First-principles data

| Crystal | System | Theory | Remark | Result |
|---|---|---|---|---|
| amorphous-phase CaMgSi<sub>2</sub>O<sub>6</sub> | reaction Si-O + H2O → Si-OH + H-O of one molecule with one Si-O bond, local environment of one typical 1.62 Å bond: 4 O around the attacked Si, 1 Si and 2 Ca around the leaving O, whose remaining bonds make 94° and 108° with that bond | r²SCAN+rVV10 | this method missed its lab check on reaction energies; a learned potential made the glass; other bonds change too; the search is unsure in glasses with a metal | ΔG<sub>rxn</sub> (25 °C, each gas at 1 bar) 0.35 eV; ΔG<sub>rxn</sub> (400 °C, each gas at 1 bar) 0.98 eV; ΔG<sub>rxn</sub> (900 °C, each gas at 1 bar) 1.77 eV |
| densified non-crystalline SiO<sub>2</sub> | reaction Si-O + H2O → Si-OH + H-O of one molecule with one Si-O bond, one scissile bond of 1.65 Å selected for a low-lying transition state, with 4 O around the target Si and 2 Si around the leaving O, whose other bond is at 123° to it | r²SCAN+rVV10 | this method missed its lab check on reaction energies; the glass is a bond-switching model | ΔG<sub>rxn</sub> (25 °C, each gas at 1 bar) -0.35 eV; ΔG<sub>rxn</sub> (400 °C, each gas at 1 bar) 0.25 eV; ΔG<sub>rxn</sub> (900 °C, each gas at 1 bar) 1.01 eV |
| amorphous-phase AlN | reaction Al-N + HCl → Al-Cl + H-N of one molecule with one Al-N bond, one 1.85 Å bond, chosen for its low-lying saddle point, between the attacked Al (bonded to 4 N) and the leaving N (bonded to 4 Al, at 88°, 92° and 113° to the bond) | r²SCAN+rVV10 | this method missed its lab check on reaction energies; a learned potential made the glass; other bonds change too; the search is unsure in glasses with a metal; the molecule falls apart with no barrier; the attacked bond doesn't fully break | ΔG<sub>rxn</sub> (25 °C, each gas at 1 bar) 0.06 eV; ΔG<sub>rxn</sub> (400 °C, each gas at 1 bar) 0.68 eV; ΔG<sub>rxn</sub> (900 °C, each gas at 1 bar) 1.48 eV |
| hydrogenated amorphous silicon carbonitride (SiCN:H) with 39% H (modelled as Si36N22C28H54) | reaction Si-CH3 + H2O → Si-OH + CH4 of one molecule with one Si-CH3 bond, at one 1.87 Å bond picked as typical, with the attacked Si bonded to 2 N and 2 C, and the leaving C to 3 H and 1 Si at angles of 110°, 111° and 113° to the bond | r²SCAN+rVV10 | this method missed its lab check on reaction energies; the glass is a bond-switching model | change in Gibbs free energy for reaction plus byproduct release to the gas at 1 bar per gaseous species and 25 °C -1.13 eV; change in Gibbs free energy for reaction plus byproduct release to the gas at 1 bar per gaseous species and 400 °C -1.06 eV; change in Gibbs free energy for reaction plus byproduct release to the gas at 1 bar per gaseous species and 900 °C -0.95 eV |
| methyl-terminated OSG (SiCOH) with Me/Si ≈ 0.33 (Si<sub>30</sub>C<sub>10</sub>O<sub>55</sub>H<sub>30</sub> cell) | reaction Si-CH3 + H2O → Si-OH + CH4 of one molecule with one Si-CH3 bond, for one 1.83 Å Si–C bond selected for low transition-state energy, attacked Si coordinated by 3 O and 1 C, leaving C by 3 H and 1 Si, at 109°, 111° and 113° to the breaking bond | r²SCAN+rVV10 | this method missed its lab check on reaction energies; the glass is a bond-switching model | change in Gibbs free energy for reaction plus byproduct release to the gas at 1 bar per gaseous species and 25 °C -1.19 eV; change in Gibbs free energy for reaction plus byproduct release to the gas at 1 bar per gaseous species and 400 °C -1.11 eV; change in Gibbs free energy for reaction plus byproduct release to the gas at 1 bar per gaseous species and 900 °C -0.99 eV |
| non-crystalline SiOCN with 11 atom % H (represented by Si<sub>40</sub>O<sub>40</sub>N<sub>18</sub>C<sub>10</sub>H<sub>14</sub>) | reaction Si-N + HF → Si-F + H-N of one molecule with one Si-N bond, N bound to 3 Si is displaced from Si with 2 O and 2 N ligands, at a single representative 1.72 Å bond forming Si–N–Si angles of 118° and 118° | r²SCAN+rVV10 | this method missed its lab check on reaction energies; the glass is a bond-switching model; the attacked bond doesn't fully break | ΔG<sub>rxn</sub> (25 °C, each gas at 1 bar) 1.24 eV; ΔG<sub>rxn</sub> (400 °C, each gas at 1 bar) 1.84 eV; ΔG<sub>rxn</sub> (900 °C, each gas at 1 bar) 2.62 eV |
| amorphous HfSiO4 | reaction Si-O + H2O → Si-OH + H-O of one molecule with one Si-O bond, at one 1.62 Å bond picked as typical, with the attacked Si bonded to 4 O, and the leaving O to 2 Si at an angle of 140° to the bond | r²SCAN+rVV10 | this method missed its lab check on reaction energies; a learned potential made the glass; other bonds change too; the search is unsure in glasses with a metal | ΔG<sub>rxn</sub> (25 °C, each gas at 1 bar) 0.69 eV; ΔG<sub>rxn</sub> (400 °C, each gas at 1 bar) 1.32 eV; ΔG<sub>rxn</sub> (900 °C, each gas at 1 bar) 2.11 eV |
| Si-rich a-SiN:H with 13 at.% H (Si<sub>52</sub>N<sub>56</sub>H<sub>16</sub> model) | reaction Si-H + HF → Si-F + H2 of one molecule with one Si-H bond, at one 1.49 Å bond picked for a low transition state, with the attacked Si bonded to 1 H, 2 N and 1 Si, and the leaving H to 1 Si | r²SCAN+rVV10 | this method missed its lab check on reaction energies; the glass is a bond-switching model | change in Gibbs free energy for reaction plus byproduct release to the gas at 1 bar per gaseous species and 25 °C -1.55 eV; change in Gibbs free energy for reaction plus byproduct release to the gas at 1 bar per gaseous species and 400 °C -1.47 eV; change in Gibbs free energy for reaction plus byproduct release to the gas at 1 bar per gaseous species and 900 °C -1.39 eV |
| amorphous-phase Al<sub>2</sub>SiO<sub>5</sub> | reaction Si-O + H2O → Si-OH + H-O of one molecule with one Si-O bond, local environment of one typical 1.66 Å bond: 4 O around the attacked Si, 1 Si and 2 Al around the leaving O, whose remaining bonds make 106° and 116° with that bond | r²SCAN+rVV10 | this method missed its lab check on reaction energies; a learned potential made the glass; other bonds change too; the search is unsure in glasses with a metal; the attacked bond doesn't fully break | ΔG<sub>rxn</sub> (25 °C, each gas at 1 bar) 1.45 eV; ΔG<sub>rxn</sub> (400 °C, each gas at 1 bar) 2.09 eV; ΔG<sub>rxn</sub> (900 °C, each gas at 1 bar) 2.91 eV |
| amorphous SiN:H network in which H makes up 20% of the atoms (Si<sub>44</sub>N<sub>62</sub>H<sub>26</sub> cell) | reaction Si-N + H2O → Si-OH + H-N of one molecule with one Si-N bond, single 1.74 Å bond chosen for low E<sub>TS</sub>, 4 N around the attacked Si, 1 H and 2 Si around the leaving N, whose other bonds make 115° and 124° with this one | r²SCAN+rVV10 | this method missed its lab check on reaction energies; the glass is a bond-switching model; the attacked bond doesn't fully break | ΔG<sub>rxn</sub> (25 °C, each gas at 1 bar) -0.28 eV; ΔG<sub>rxn</sub> (400 °C, each gas at 1 bar) 0.36 eV; ΔG<sub>rxn</sub> (900 °C, each gas at 1 bar) 1.18 eV |
| amorphous MgSiO3 | reaction Mg-O + HF → Mg-F + H-O of one molecule with one Mg-O bond, at one 2.03 Å bond picked for a low transition state, with the attacked Mg bonded to 5 O, and the leaving O to 1 Si and 2 Mg at angles of 132° and 134° to the bond | r²SCAN+rVV10 | this method missed its lab check on reaction energies; a learned potential made the glass; other bonds change too; the search is unsure in glasses with a metal; the molecule falls apart with no barrier; the attacked bond doesn't fully break | ΔG<sub>rxn</sub> (25 °C, each gas at 1 bar) -0.88 eV; ΔG<sub>rxn</sub> (400 °C, each gas at 1 bar) -0.29 eV; ΔG<sub>rxn</sub> (900 °C, each gas at 1 bar) 0.49 eV |
| organosilicate glass (SiCOH) with CH2 as a quarter of its bridges (modelled as Si32C16O48H32) | reaction Si-C + NH3 → Si-NH2 + H-C of one molecule with one Si-C bond, at one 1.87 Å bond picked as typical, with the attacked Si bonded to 2 O and 2 C, and the leaving C to 2 H and 2 Si at angles of 109°, 110° and 111° to the bond | r²SCAN+rVV10 | this method missed its lab check on reaction energies; the glass is a bond-switching model | ΔG<sub>rxn</sub> (25 °C, each gas at 1 bar) 0.63 eV; ΔG<sub>rxn</sub> (400 °C, each gas at 1 bar) 1.20 eV; ΔG<sub>rxn</sub> (900 °C, each gas at 1 bar) 1.92 eV |
| x = 1.75 composition of a-SiOₓ modeled by Si<sub>40</sub>O<sub>70</sub> | reaction Si-Si + HF → Si-F + H-Si of one molecule with one Si-Si bond, for a typical Si–Si bond of 2.38 Å, with 3 O and 1 Si neighbors on the attacked atom and 3 O and 1 Si on the leaving atom, whose other bonds make angles of 109°, 110° and 117° with this bond | r²SCAN+rVV10 | this method missed its lab check on reaction energies; the glass is a bond-switching model | ΔG<sub>rxn</sub> (25 °C, each gas at 1 bar) -0.65 eV; ΔG<sub>rxn</sub> (400 °C, each gas at 1 bar) -0.04 eV; ΔG<sub>rxn</sub> (900 °C, each gas at 1 bar) 0.74 eV |
| organosilicate glass (SiCOH) with two methyl groups to three Si (modelled as Si27C18O45H54) | reaction Si-CH3 + CH3OH → Si-OCH3 + CH4 of one molecule with one Si-CH3 bond, at one 1.83 Å bond picked for a low transition state, with the attacked Si bonded to 3 O and 1 C, and the leaving C to 3 H and 1 Si at angles of 111°, 111° and 111° to the bond | r²SCAN+rVV10 | this method missed its lab check on reaction energies; the glass is a bond-switching model | change in Gibbs free energy for reaction plus byproduct release to the gas at 1 bar per gaseous species and 25 °C -1.12 eV; change in Gibbs free energy for reaction plus byproduct release to the gas at 1 bar per gaseous species and 400 °C -0.98 eV; change in Gibbs free energy for reaction plus byproduct release to the gas at 1 bar per gaseous species and 900 °C -0.79 eV |
| hydrogenated amorphous silicon carbonitride (SiCN:H) with 21% H (modelled as Si46N32C26H28) | reaction Si-C + HF → Si-F + H-C of one molecule with one Si-C bond, at one 1.91 Å bond picked as typical, with the attacked Si bonded to 2 N and 2 C, and the leaving C to 1 H and 3 Si at angles of 97°, 112° and 127° to the bond | r²SCAN+rVV10 | this method missed its lab check on reaction energies; the glass is a bond-switching model; this glass's gap and easiest reactions may be those of defects | ΔG<sub>rxn</sub> (25 °C, each gas at 1 bar) 0.99 eV; ΔG<sub>rxn</sub> (400 °C, each gas at 1 bar) 1.60 eV; ΔG<sub>rxn</sub> (900 °C, each gas at 1 bar) 2.38 eV |
| amorphous Zr2Al2O7 | reaction Zr-O + H2O → Zr-OH + H-O of one molecule with one Zr-O bond, at one 2.06 Å bond picked as typical, with the attacked Zr bonded to 8 O, and the leaving O to 3 Zr at angles of 111° and 121° to the bond | r²SCAN+rVV10 | this method missed its lab check on reaction energies; a learned potential made the glass; other bonds change too; the search is unsure in glasses with a metal; the attacked bond doesn't fully break | ΔG<sub>rxn</sub> (25 °C, each gas at 1 bar) 2.11 eV; ΔG<sub>rxn</sub> (400 °C, each gas at 1 bar) 2.75 eV; ΔG<sub>rxn</sub> (900 °C, each gas at 1 bar) 3.58 eV |
| amorphous Si<sub>28</sub>B<sub>6</sub>P<sub>4</sub>O<sub>75</sub> (BPSG, 3 B : 2 P : 14 Si) | reaction B-O + H2 → B-H + H-O of one molecule with one B-O bond, at one 1.36 Å bond selected for low product energy, attacked B coordinated by 3 O, leaving O by 1 B and 1 Si, B–O–Si angle 149° | r²SCAN+rVV10 | this method missed its lab check on reaction energies; the glass is a bond-switching model; other bonds change too | ΔG<sub>rxn</sub> (25 °C, each gas at 1 bar) 0.91 eV; ΔG<sub>rxn</sub> (400 °C, each gas at 1 bar) 1.33 eV; ΔG<sub>rxn</sub> (900 °C, each gas at 1 bar) 1.90 eV |
| amorphous Si<sub>36</sub>O<sub>75</sub>H<sub>6</sub> cell representing SiO<sub>2</sub> with one OH per six silicon atoms | reaction Si-O + HF → Si-F + H-O of one molecule with one Si-O bond, site selected as typical, Si–O distance 1.62 Å, first shell of 4 O for the attacked Si and 2 Si for the leaving O, Si–O–Si = 131° | r²SCAN+rVV10 | this method missed its lab check on reaction energies; the glass is a bond-switching model; the attacked bond doesn't fully break | ΔG<sub>rxn</sub> (25 °C, each gas at 1 bar) 0.64 eV; ΔG<sub>rxn</sub> (400 °C, each gas at 1 bar) 1.23 eV; ΔG<sub>rxn</sub> (900 °C, each gas at 1 bar) 2.00 eV |
| x = 1.5 composition of a-SiOₓ modeled by Si<sub>44</sub>O<sub>66</sub> | reaction Si-Si + H2O → Si-OH + H-Si of one molecule with one Si-Si bond, for a typical Si–Si bond of 2.31 Å, with 1 O and 3 Si neighbors on the attacked atom and 3 O and 1 Si on the leaving atom, whose other bonds make angles of 105°, 111° and 116° with this bond | r²SCAN+rVV10 | this method missed its lab check on reaction energies; the glass is a bond-switching model | ΔG<sub>rxn</sub> (25 °C, each gas at 1 bar) 0.18 eV; ΔG<sub>rxn</sub> (400 °C, each gas at 1 bar) 0.83 eV; ΔG<sub>rxn</sub> (900 °C, each gas at 1 bar) 1.67 eV |
| P2O5-SiO2 glass with an atomic ratio Si:P of 8:1 (model composition Si<sub>32</sub>P<sub>4</sub>O<sub>74</sub>) | reaction P=O + H2O → P(OH)-OH of one molecule with one P=O bond, attack on P at one representative 1.45 Å double bond whose O is attached to 1 P, with P–O distances of 1.45, 1.55, 1.55 and 1.59 Å around the attacked atom | r²SCAN+rVV10 | this method missed its lab check on reaction energies; the glass is a bond-switching model | ΔG<sub>rxn</sub> (25 °C, each gas at 1 bar) 0.97 eV; ΔG<sub>rxn</sub> (400 °C, each gas at 1 bar) 1.61 eV; ΔG<sub>rxn</sub> (900 °C, each gas at 1 bar) 2.42 eV |
| amorphous-phase ZrSiO<sub>4</sub> | reaction Si-O + H2O → Si-OH + H-O of one molecule with one Si-O bond, local environment of one typical 1.64 Å bond: 4 O around the attacked Si, 1 Si and 2 Zr around the leaving O, whose remaining bonds make 113° and 132° with that bond | r²SCAN+rVV10 | this method missed its lab check on reaction energies; a learned potential made the glass; other bonds change too; the search is unsure in glasses with a metal | ΔG<sub>rxn</sub> (25 °C, each gas at 1 bar) 0.67 eV; ΔG<sub>rxn</sub> (400 °C, each gas at 1 bar) 1.31 eV; ΔG<sub>rxn</sub> (900 °C, each gas at 1 bar) 2.11 eV |
| a-SiOC (9 at.% C, H-free, Si<sub>42</sub>C<sub>10</sub>O<sub>64</sub> supercell) | reaction Si-O + H2 → Si-H + H-O of one molecule with one Si-O bond, one scissile bond of 1.67 Å selected for a low-lying transition state, with 4 O around the target Si and 2 Si around the leaving O, whose other bond is at 158° to it | r²SCAN+rVV10 | this method missed its lab check on reaction energies; the glass is a bond-switching model | ΔG<sub>rxn</sub> (25 °C, each gas at 1 bar) 0.57 eV; ΔG<sub>rxn</sub> (400 °C, each gas at 1 bar) 1.03 eV; ΔG<sub>rxn</sub> (900 °C, each gas at 1 bar) 1.65 eV |
| amorphous-phase GeO<sub>2</sub> | reaction Ge-O + HF → Ge-F + H-O of one molecule with one Ge-O bond, one scissile bond of 1.73 Å selected for a low-lying transition state, with 4 O around the target Ge and 2 Ge around the leaving O, whose other bond is at 130° to it | r²SCAN+rVV10 | this method missed its lab check on reaction energies; a learned potential made the glass; other bonds change too; the attacked bond doesn't fully break | ΔG<sub>rxn</sub> (25 °C, each gas at 1 bar) 0.07 eV; ΔG<sub>rxn</sub> (400 °C, each gas at 1 bar) 0.66 eV; ΔG<sub>rxn</sub> (900 °C, each gas at 1 bar) 1.42 eV |
| amorphous-phase Si<sub>3</sub>N<sub>4</sub> | reaction Si-N + H2 → Si-H + H-N of one molecule with one Si-N bond, single typical site: bond length 1.75 Å, Si under attack with 4 N neighbors, departing N with 3 Si neighbors and angles to the bond of 113° and 123° | r²SCAN+rVV10 | this method missed its lab check on reaction energies; a learned potential made the glass; the attacked bond doesn't fully break | ΔG<sub>rxn</sub> (25 °C, each gas at 1 bar) 1.70 eV; ΔG<sub>rxn</sub> (400 °C, each gas at 1 bar) 2.22 eV; ΔG<sub>rxn</sub> (900 °C, each gas at 1 bar) 2.93 eV |